Within r²SCAN, Co11Ga24P [I4/mmm] is found to have a mass per unit volume of 7.31 g/cm^3, a formation energy ΔE_cp relative to the most competing phases of 94 meV per atom, a cohesion energy of 3.56 eV/atom and a DOS at E_F of 0.45 per eV per atom.

CuHg2AlSe4 [I-4] was studied in r2SCAN+rVV10, where its mass per unit volume equals 6.75 g/cm^3, its formation energy ΔE_cp relative to the most competing phases equals 7 meV per atom and its cohesion energy equals 3.00 eV/atom.

Within r²SCAN, Ba3W2O9 [R-3c] is found to have a mass per unit volume of 7.36 g/cm^3, a formation energy ΔE_cp relative to the most competing phases of 0 meV per atom and a cohesion energy of 6.32 eV/atom.

Within r²SCAN, La6CoSn2 [Fm-3m] is found to have a mass per unit volume of 6.73 g/cm^3, a formation energy ΔE_cp relative to the most competing phases of 10 meV per atom, a cohesion energy of 4.39 eV/atom and a DOS at E_F of 0.63 per eV per atom.

Within r²SCAN, ZnWO4 [C2/m] is found to have a mass per unit volume of 6.41 g/cm^3, a formation energy ΔE_cp relative to the most competing phases of 67 meV per atom and a cohesion energy of 5.52 eV/atom. When ZnWO4 (sanmartinite, P2/c) is measured, the density is 7.872 g/cm³ (X-ray density).

MgHgZn2Se4 [I-42m] was studied in r²SCAN, where its mass per unit volume equals 5.54 g/cm^3, its formation energy ΔE_cp relative to the most competing phases equals 20 meV per atom and its cohesion energy equals 2.74 eV/atom.

Within r²SCAN, Gd2Fe17C3 [R-3m] is found to have a mass per unit volume of 7.81 g/cm^3, a formation energy ΔE_cp relative to the most competing phases of 37 meV per atom, a cohesion energy of 5.06 eV/atom and a DOS at E_F of 0.50 per eV per atom.

Sr7Nb6O21 [R-3] was studied in r2SCAN+rVV10, where its mass per unit volume equals 5.59 g/cm^3, its formation energy ΔE_cp relative to the most competing phases equals -2 meV per atom, its cohesion energy equals 6.60 eV/atom and its DOS at E_F equals 0.12 per eV per atom.

Within r2SCAN+rVV10, Sc2N [P-3m1] (ISPIN = 1) is found to have a mass per unit volume of 3.58 g/cm^3, a cohesion energy of 5.84 eV/atom and a DOS at E_F of 0.861 per eV per atom.

Ba2Pt5Ge3 [Ibam] was studied in r²SCAN, where its mass per unit volume equals 11.62 g/cm^3, its formation energy ΔE_cp relative to the most competing phases equals 39 meV per atom, its cohesion energy equals 5.18 eV/atom and its DOS at E_F equals 0.46 per eV per atom.

Within r2SCAN+rVV10, Cu2ZnSnSe2S2 [Fmm2] is found to have a mass per unit volume of 5.24 g/cm^3, a formation energy ΔE_cp relative to the most competing phases of 23 meV per atom and a cohesion energy of 3.63 eV/atom.

Within r²SCAN, Mn4FeGe3 [P-31m] is found to have a mass per unit volume of 7.38 g/cm^3, a formation energy ΔE_cp relative to the most competing phases of -7 meV per atom, a cohesion energy of 3.83 eV/atom and a DOS at E_F of 0.38 per eV per atom.